Calculated properties

[r²SCAN] K2OsCdH6 (space group P-3m1): average volume per atom = 15.7 Å3/atom
[r2SCAN+U+rVV10] Cr3SCl7 (space group P3m1): average volume per atom = 21.4 Å3/atom